DFT results

According to DFT-PBE, orthorhombic Ge1 Nb1 Si1 Ti1 (Pmmm, #47) has an energy of formation of -0.4 eV/atom.

According to PET-MAD-S 1.6 (machine-learned potential), monoclinic Nb1 P1 S5 (Pm, #6) (remark: doubtful: it relaxed to a cell whose proportions differ from the given one's by over 8%) has an energy of formation of -0.5 eV/atom.

At the rev-vdW-DF2 level, orthorhombic C1 Ca1 Ge1 S1 (Pmm2, #25) shows an energy of formation of -0.2 eV/atom.

According to SevenNet-0 (machine-learned potential), Ga2ScAlO6 (R3) (R3 order with 12% unlike pairs) has an energy of formation of -2.6 eV/atom.

At the MACE-MPA-0+D3(BJ) (machine-learned potential) level, rhombohedral Be1 Se2 Zn1 (R3m, #160) shows an energy of formation of -0.7 eV/atom.

According to DFT-PBE, rhombohedral ordered Mg₀.₅Zn₀.₅S (R-3m, #166) has an energy of formation of -0.9 eV/atom.

At the DFT-PBE level, rhombohedral B6 P1 (R-3m, #166) shows an energy of formation of -0.3 eV/atom. As measured, B6 P1 (R-3m) has a formation enthalpy of -129.7 kJ/mol (298 K, from white phosphorus; uncertainty up to 25 kcal/mol; assumed Debye temperature used, vapour equilibrium).

According to PBE+D3(BJ), MoNb3S4Se4 (P3m1) has an energy of formation of -0.9 eV/atom.

At the vdW-DF-cx level, hexagonal Mo3 Nb1 Te8 (P-6m2, #187) (remark: doubtful: it includes the strain energy of another functional's geometry) shows an energy of formation of -0.3 eV/atom.

According to SevenNet-0+D3(BJ) (machine-learned potential), orthorhombic Ba1 Cu1 O3 Sr1 (Imm2, #44) has an energy of formation of -2.1 eV/atom.

At the DFT-PBE level, rhombohedral Mg1 O3 Sn1 (R32, #155) (remark: doubtful: it includes the strain energy of another functional's geometry) shows an energy of formation of -2.0 eV/atom.

According to DFT-PBEsol, Ca3ZrCAs2 (P-6m2) has an energy of formation of -0.5 eV/atom.